Computed values

## Ni-Cu compound Ni3Cu (#166), (11-20) slab, slab thickness = 7.4 Å
WC results
WF: 4.16 eV

## Mn-Fe-Co-Ni compound MnFe2CoNi2 (#123), (110) slab, slab thickness = 5.2 Å
r²SCAN results
WF: 4.64 eV